Cs₄AgF₅ (C2/m) / PBE / mean Ag-site bond distance (CN = 6): 3.197 Å
AgOsCa₂O₆ (Fm-3m) / PBE (remark: doubtful) / mean Ag-site bond distance (CN = 6): 2.204 Å
AgBiCl₄ (C2/m) / PBE+D3(BJ) / mean Ag-site bond distance (CN = 6): 2.794 Å